Crystal & Space group & Method & Result \\
\hline
Ba2ZrTiO6 & Fm-3m & DFT-r2SCAN & nearest neighbours (Ti–O) 1.99 Å; nearest neighbours (Zr–O) 2.11 Å; nearest neighbours (Ba–O) 2.90 Å \\
InCuSeS & I2$_{1}$2$_{1}$2$_{1}$ & DFT-r2SCAN & nearest neighbours (Cu–S) 2.29 Å; nearest neighbours (Cu–Se) 2.45 Å; nearest neighbours (In–S) 2.52 Å \\
Na$_{3}$NiF$_{6}$ (sodium hexafluoronickelate(III)) & P2$_{1}$/c & r²SCAN+U & nearest neighbours (Ni–F) 1.90 Å; nearest neighbours (Na–F) 2.21 Å \\
MnRb$_{2}$S$_{2}$ & Ibam & r²SCAN+rVV10 & nearest neighbours (Mn–S) 2.41 Å; nearest neighbours (Rb–S) 3.31 Å \\
AgLaCaF$_{6}$ & P3 & DFT-r2SCAN & nearest neighbours (Ag–F) 2.34 Å; nearest neighbours (Ca–F) 2.42 Å; nearest neighbours (La–F) 2.43 Å \\
CoSnS$_{2}$O$_{8}$ & P$\bar{1}$ & r²SCAN+U & nearest neighbours (S–O) 1.46 Å; nearest neighbours (Co–O) 2.02 Å; nearest neighbours (Sn–O) 2.55 Å \\
BaBF$_{5}$ & Pmn2$_{1}$ & DFT-r2SCAN & nearest neighbours (B–F) 1.37 Å; nearest neighbours (Ba–F) 2.70 Å \\
Tc$_{2}$Nd$_{2}$O$_{7}$ & Fd$\bar{3}$m & DFT-r2SCAN & nearest neighbours (Tc–O) 2.03 Å; nearest neighbours (Nd–O) 2.26 Å \\
YScB$_{2}$O$_{6}$ & R$\bar{3}$ & DFT-r2SCAN & nearest neighbours (B–O) 1.38 Å; nearest neighbours (Sc–O) 2.12 Å; nearest neighbours (Y–O) 2.29 Å \\
InAgSiS$_{4}$ & I$\bar{4}$ & DFT-r2SCAN & nearest neighbours (Si–S) 2.13 Å; nearest neighbours (In–S) 2.48 Å; nearest neighbours (Ag–S) 2.55 Å \\
VCuF$_{6}$ & P$\bar{1}$ & DFT-r2SCAN & nearest neighbours (V–F) 1.78 Å; nearest neighbours (Cu–F) 1.91 Å \\
In$_{2}$Ba$_{4}$Te$_{2}$Se$_{5}$ & P4/mbm & r²SCAN+rVV10 & nearest neighbours (In–Se) 2.56 Å; nearest neighbours (In–Te) 2.82 Å; nearest neighbours (Ba–Se) 3.18 Å \\
Sn$_{2}$Sb$_{2}$Te$_{5}$ & P$\bar{3}$m1 & r²SCAN+rVV10 & nearest neighbours (Sb–Te) 3.01 Å; nearest neighbours (Sn–Te) 3.13 Å \\
B-type aluminium metaphosphate & - & DFT-r2SCAN & nearest neighbours (P–O) 1.48 Å; nearest neighbours (Al–O) 1.86 Å \\
Nd3OsO7 & Cmcm & DFT-r2SCAN & nearest neighbours (Os–O) 1.97 Å; nearest neighbours (Nd–O) 2.29 Å \\
CrIn$_{3}$O$_{6}$ & R$\bar{3}$ & r²SCAN+U & nearest neighbours (Cr–O) 1.99 Å; nearest neighbours (In–O) 2.13 Å \\